3C-silicon carbide (F-43m), Ca incorporated on the C sublattice, q = +2, Ca relaxed off-site, no electron–phonon scattering, defect density 1e20 cm⁻³ by r²SCAN + T-matrix and Boltzmann transport (remark: this method missed its lab check on dopants that give free carriers; the defect's scattering is probably a little low) -> mean phonon relaxation rate due to defect scattering at 2 THz 0.68 ns⁻¹, mean phonon relaxation rate due to defect scattering at 3 THz 8.9 ns⁻¹, mean phonon relaxation rate due to defect scattering at 4 THz 310 ns⁻¹, mean phonon relaxation rate due to defect scattering at 6 THz 120 ns⁻¹, mean phonon relaxation rate due to defect scattering at 8 THz 170 ns⁻¹, mean phonon relaxation rate due to defect scattering at 12 THz 170 ns⁻¹
a shorted capacitor of polar (Pca21) Hf0.5Zr0.5O2 (001) between W(110) electrodes, 8 cation planes thick, ordered alloy, bcc W strained to fit the film, abrupt single-domain model, polarization counted from cubic fluorite, with Nb in place of all the outermost cations and 1/2 O added for each outermost cation at its top interface, polarized toward the top interface by RPBE on r²SCAN+rVV10 geometries (remark: not checked against measurements) -> change in conduction band offset at the top electrode relative to the stoichiometric interface -0.37 eV
CCHCHCC/Mo<sub>5</sub>Si<sub>3</sub>(110) (Si-terminated) by rev-vdW-DF2 -> total net Bader charge summed over the adsorbate atoms -1.86 e, adsorption-induced work function change at a coverage of one adsorbate per 1.01 nm² -0.51 eV, highest harmonic vibrational frequency of the adsorbate 3078 cm^-1
aqueous cleavage of the Ge-Si bond of Ge(OH)-Si at a corner of a ten-atom cage cut from silicon and capped with H, as on a (111) face, with Si elsewhere (a cluster model of SiGe) by HF2⁻, 3 extra explicit H2O, [etchant] = 1 M, direct route, no adduct by LC-ωPBE-D3(BJ)/SMD//B3LYP-D4 (remark: this method missed its lab check; a lower path may exist; ωB97M-V's barriers for Ge and SiGe are far above those from measured etch rates) -> Gibbs free energy of activation ΔG‡ at 25 °C for the greatest climb from the reactants or any previously reached minimum 167.7 kJ/mol, lg(k/s⁻¹) per bond from Eyring theory at 25 °C and c(etchant) = 1 mol/L -16.6
EtCpH adsorbed on Al-terminated NiAl(100), EtCpH: 1-ethylcyclopentadiene by optB88-vdW//rev-vdW-DF2 (remark: the same calculation in rev-vdW-DF2 missed its lab check on binding energies) -> harmonic free energy of adsorption at 10 Pa and 200 °C -1.36 eV, harmonic free energy of adsorption at 10 Pa and 300 °C -1.05 eV, harmonic free energy of adsorption at 10 Pa and 400 °C -0.75 eV
gaseous TaEt, name: ethyltantalum by G0W0@ωB97X-D3(BJ)//ωB97X-D3(BJ) (remark: not checked against measurements) -> binding energy of the occupied level numbered 7 from the HOMO, degenerate sets counted once 14.6 eV, binding energy of the occupied level numbered 8 from the HOMO, degenerate sets counted once 15.3 eV, binding energy of the occupied level numbered 9 from the HOMO, degenerate sets counted once 20.0 eV, binding energy of the occupied level numbered 10 from the HOMO, degenerate sets counted once 23.9 eV
H_i near SiO<sub>2</sub>/4H-SiC on the polar (0001) and (0001̄) faces (model 3), d = 5.0 Å into a-SiO<sub>2</sub>, interface 1 (4H-SiC Si face, (0001)), 1O bonded at charge +1, 1Si bonded at charge -1 by HSE (remark: one site in one model; a metastable level; this method missed its lab check) -> ε(+1/0) − E<sub>VBM</sub>, 4H-SiC 2.64 eV, thermodynamic charge-transition level ε(+1/0) below the conduction-band minimum of 4H-SiC 0.49 eV, E<sub>t</sub> − E<sub>v</sub> (+1/0), a-SiO<sub>2</sub> 5.31 eV, trap level (+1/0) below E<sub>C</sub> of a-SiO<sub>2</sub> 2.16 eV, ε(0/-1) − E<sub>VBM</sub>, 4H-SiC 1.48 eV, thermodynamic charge-transition level ε(0/-1) below the conduction-band minimum of 4H-SiC 1.65 eV
titanium nitride (TiN) (Fm-3m), (100) cleavage with V replacing Ti atoms at the fracture plane, 2.79 V/nm² (1 per 4 in-plane primitive cells), charge-neutral cell, cleaved between planes 2.12 Å apart, Ti and N in the outermost layer of both faces by r²SCAN -> traction at a rigid opening displacement of 2.2 Å 2.49 GPa
the reaction Ir(CH2CHCH2)3* → Ir(CH2CHCH2)2* + CH2CHCH2* on Ir(100) by harmonic transition-state theory on optB88-vdW//rev-vdW-DF2 (remark: the same calculation in rev-vdW-DF2 missed its lab check on barriers) -> 200 °C forward rate constant, log10(k/s⁻¹) 7.3, 300 °C forward rate constant, log10(k/s⁻¹) 8.3, 400 °C forward rate constant, log10(k/s⁻¹) 9.0, log10 of the backward rate constant in site⁻¹ s⁻¹ at 300 °C and unit coverages -27.2, log10 of the reactive sticking probability at 300 °C 0.0
amorphous In-Ga-Zn oxide (In:Ga:Zn = 1:2:1), O atom (bonded to 3 In and 1 Ga; 3.41 Å from the defect) at an O vacancy (charge +2; the missing O was bonded to 1 In and 2 Zn; nearest metals Zn at 2.0 Å, In at 2.0 Å, Zn at 2.1 Å, Ga at 3.5 Å and In at 3.7 Å) by LAK on r²SCAN geometries (remark: such values missed their lab check; a learned potential made the glass; includes a lasting rearrangement of the glass; the sign means little, as η is near 1) -> ¹⁷O QCC (C_Q) -2.18 MHz
the reaction SiOC(CH3)(CHC(CH3)(O))* → acac* + Si* on Co/Si-terminated CoSi2(110), acac: acetylacetonate by optB88-vdW//rev-vdW-DF2 (remark: the same calculation in rev-vdW-DF2 missed its lab check) -> activation energy (E<sub>a</sub>) relative to the adsorbed reactant state 0.22 eV
Pd2Si (P-62m), Fe2P-type structure, in tension along [0001], other stresses relaxed by r²SCAN (remark: past the first instability in r2SCAN) -> separation of the palladium–silicon neighbours most extended by the load at 12.5% applied tensile strain 2.552 Å, separation of the palladium–silicon neighbours most extended by the load at 15% applied tensile strain 2.579 Å, separation of the palladium–silicon neighbours most extended by the load at 17.5% applied tensile strain 2.607 Å, separation of the palladium–silicon neighbours most extended by the load at 20% applied tensile strain 2.637 Å, separation of the palladium–silicon neighbours most extended by the load at 22.5% applied tensile strain 2.667 Å, separation of the palladium–silicon neighbours most extended by the load at 25% applied tensile strain 2.698 Å
the reaction WCl5(g) + 5/2 CH3CH(CH3)OH(g) → W(s) + 5/2 CH3C(CH3)O(g) + 5 HCl(g) by CCSD(T) with measured sublimation enthalpies -> reaction enthalpy ΔH at T = 298 K 1.42 eV
RuCl2(CO)3 adsorbed on Al/Ru-terminated RuAl(110) by r²SCAN+rVV10//rev-vdW-DF2 (remark: the same calculation in rev-vdW-DF2 missed its lab check on binding energies; the slab's lower magnetic state isn't used) -> harmonic free energy of adsorption at 10 Pa and 200 °C -4.05 eV, harmonic free energy of adsorption at 10 Pa and 300 °C -3.74 eV, harmonic free energy of adsorption at 10 Pa and 400 °C -3.43 eV
elementary step SiHCl<sub>3</sub>* → SiHCl<sub>2</sub>* + Cl* over Ni/Si-terminated NiSi(111) with 7.8 Ni adatoms per nm², simulation cell of 1.16 nm² in the surface plane by RPBE//rev-vdW-DF2 (remark: only an estimate, as no saddle converged) -> E<sub>TS</sub> relative to the gas-phase reactant -0.37 eV
CH<sub>3</sub>CH<sub>2</sub>CH<sub>2</sub>CH(ads) → CH<sub>3</sub>CH<sub>2</sub>CH<sub>2</sub>C(ads) + H(ads) on C54-TiSi<sub>2</sub>(131) (Si/Ti termination, a < b < c) by harmonic transition-state theory on RPBE//rev-vdW-DF2 -> 200 °C forward rate constant, log10(k/s⁻¹) 5.5, 300 °C forward rate constant, log10(k/s⁻¹) 6.8, 400 °C forward rate constant, log10(k/s⁻¹) 7.8, log10 of the backward rate constant in site⁻¹ s⁻¹ at 300 °C and unit coverages 10.3